DFT results

The neutral H interstitial in K2ThSnSe4 in P2/m (32 atoms per supercell, pure elements as reference) was studied in r2SCAN, where its energy of formation equals 1.78 eV.
Within HSE06, a (010) film of CaPb2Te3 (about 10 Å thick, with Zn for the outermost Ca) is found to have a calculated E_g^dir of 0.777 eV.